When orthorhombic Br2CdGeSe [#36] is calculated with r²SCAN+rVV10, the crystal density is 5.13 g/cm3 and the E_coh per atom is 2.87 eV atom⁻¹.
When rhombohedral Cl6Cs2InLu [#148] is calculated with r²SCAN+rVV10, the crystal density is 3.83 g/cm3, the energy relative to competing phases is 36 meV/atom and the E_coh per atom is 3.91 eV atom⁻¹.
We ran r2SCAN on monoclinic CuO3V [#11] (NM calculation) and found that its crystal density is 4.74 g/cm3 and its E_coh per atom is 5.30 eV atom⁻¹.
When PbI2 [Pnma] is calculated with r²SCAN+rVV10, the crystal density is 6.68 g/cm3, the energy relative to competing phases is 40 meV/atom and the E_coh per atom is 2.70 eV atom⁻¹. Experiment gives PbI2 (P-3m1) a density of 6.2 g/cm³ (300 K) and a cohesive energy of 1.97 eV per atom.
We ran r²SCAN+rVV10 on KNbWO6 [Ima2] and found that its crystal density is 4.86 g/cm3, its energy relative to competing phases is 6 meV/atom and its E_coh per atom is 6.30 eV atom⁻¹.
When tetragonal B4CaRu4 [#86] is calculated with PBE, the crystal density is 7.21 g/cm3, the energy relative to competing phases is -34 meV/atom, the E_coh per atom is 6.35 eV atom⁻¹ and the density of states at the Fermi energy is 0.89 per eV per atom.
We ran r2SCAN on orthorhombic BCoV [#62] and found that its crystal density is 7.16 g/cm3, its energy relative to competing phases is 103 meV/atom, its E_coh per atom is 5.70 eV atom⁻¹ and its density of states at the Fermi energy is 0.76 per eV per atom.
We ran r2SCAN on tetragonal CaNNi [#131] and found that its crystal density is 4.28 g/cm3 and its E_coh per atom is 4.60 eV atom⁻¹.
When monoclinic Fe3La4O12 [#10] is calculated with r²SCAN+U, the crystal density is 6.47 g/cm3, the energy relative to competing phases is 54 meV/atom and the density of states at the Fermi energy is 0.03 per eV per atom.
We ran r²SCAN+D4 on monoclinic PtSe2 [#14] and found that its crystal density is 8.60 g/cm3 and its energy relative to competing phases is 109 meV/atom. When PtSe2 (P-3m1) is measured, the density is 9.53 g/cm³.
When zircon-type ScPO4 [I41/amd] is calculated with r²SCAN+rVV10, the crystal density is 3.72 g/cm3, the energy relative to competing phases is -175 meV/atom and the E_coh per atom is 6.42 eV atom⁻¹. As measured, it has a density of 3.71 g/cm³ (pretulite, calculated from X-ray cell).
We ran r2SCAN on cubic F3PdTl [#221] and found that its crystal density is 7.68 g/cm3, its energy relative to competing phases is -45 meV/atom and its E_coh per atom is 3.44 eV atom⁻¹. Experiment gives it a density of 7.67 g/cm³ (perovskite, X-ray).
When monoclinic F6LuTl [#11] is calculated with r2SCAN, the crystal density is 8.48 g/cm3, the energy relative to competing phases is 2 meV/atom and the E_coh per atom is 4.66 eV atom⁻¹.
We ran r²SCAN+D4 on triclinic O5TeW [#2] and found that its crystal density is 6.75 g/cm3 and its energy relative to competing phases is 29 meV/atom.
When Rb2Sn2O3 [I213] is calculated with r²SCAN+rVV10, the crystal density is 4.82 g/cm3, the energy relative to competing phases is -54 meV/atom and the E_coh per atom is 4.07 eV atom⁻¹.
When cubic AlFe2Mo [#225] is calculated with r2SCAN, the crystal density is 7.51 g/cm3, the energy relative to competing phases is 91 meV/atom, the E_coh per atom is 4.75 eV atom⁻¹ and the density of states at the Fermi energy is 0.54 per eV per atom.
We ran r2SCAN on tetragonal As2Ca2Mn [#132] and found that its crystal density is 3.96 g/cm3 and its E_coh per atom is 3.75 eV atom⁻¹.
When rhombohedral ClSb2Se [#166] is calculated with r²SCAN+rVV10, the crystal density is 4.96 g/cm3, the energy relative to competing phases is 59 meV/atom, the E_coh per atom is 2.84 eV atom⁻¹ and the density of states at the Fermi energy is 0.04 per eV per atom.
We ran r²SCAN+U on monoclinic Mn9O10 [#3] and found that its crystal density is 4.23 g/cm3 and its energy relative to competing phases is 147 meV/atom.
When orthorhombic K3O4V [#62] (NM calculation) is calculated with r²SCAN+U, the crystal density is 2.77 g/cm3.
We ran r2SCAN on cubic CsNa2Sb [#225] and found that its crystal density is 3.81 g/cm3, its energy relative to competing phases is 53 meV/atom and its E_coh per atom is 1.86 eV atom⁻¹.
When Ca2ZrSnO6 [P21/c] is calculated with PBE, the crystal density is 4.94 g/cm3, the energy relative to competing phases is 1 meV/atom and the E_coh per atom is 5.96 eV atom⁻¹.
When Na3Cr2H9 [R3m] is calculated with r2SCAN, the crystal density is 1.97 g/cm3 and the E_coh per atom is 2.38 eV atom⁻¹.
We ran r²SCAN+rVV10 on rhombohedral Cs2Ge2O3 [#166] and found that its crystal density is 4.74 g/cm3, its energy relative to competing phases is 117 meV/atom and its E_coh per atom is 4.16 eV atom⁻¹.
We ran r²SCAN+rVV10 on orthorhombic Ca4CdSb4 [#64] and found that its crystal density is 4.80 g/cm3, its energy relative to competing phases is 79 meV/atom and its E_coh per atom is 3.31 eV atom⁻¹.
We ran r²SCAN+rVV10 on CsAgFeF6 [P41] and found that its crystal density is 4.57 g/cm3, its energy relative to competing phases is 20 meV/atom and its E_coh per atom is 3.92 eV atom⁻¹.
We ran r2SCAN on hexagonal AlGaTh [#194] and found that its crystal density is 8.01 g/cm3, its energy relative to competing phases is -11 meV/atom, its E_coh per atom is 4.77 eV atom⁻¹ and its density of states at the Fermi energy is 0.20 per eV per atom.
We ran r2SCAN on CdGeO3 ilmenite [R-3] and found that its crystal density is 6.83 g/cm3, its energy relative to competing phases is 10 meV/atom and its E_coh per atom is 4.33 eV atom⁻¹. When CdGeO3 (diopside type, C2/c) is measured, the density is 5.7 g/cm³ (direct density measurement).
We ran r2SCAN on tetragonal MgNiO2 [#123] and found that its crystal density is 5.24 g/cm3, its energy relative to competing phases is -11 meV/atom and its E_coh per atom is 5.10 eV atom⁻¹.
When tetragonal Bi2Br3CuO2 [#111] is calculated with vdW-DF3-opt2, the crystal density is 7.31 g/cm3 and the energy relative to competing phases is 17 meV/atom.
When cubic BeF4K2 [#227] is calculated with r²SCAN+rVV10, the crystal density is 2.71 g/cm3, the energy relative to competing phases is 160 meV/atom and the E_coh per atom is 4.52 eV atom⁻¹.
When tetragonal BaCuN [#139] is calculated with r2SCAN, the crystal density is 5.79 g/cm3, the energy relative to competing phases is 14 meV/atom, the E_coh per atom is 4.05 eV atom⁻¹ and the density of states at the Fermi energy is 0.19 per eV per atom.